First-principles data

Task: estimate the DD-RSH-CAM result for the point defect Na_Zr in polar orthorhombic ZrO2.
Answer: displacement of Na from the lattice site in charge state +1 0.25 Å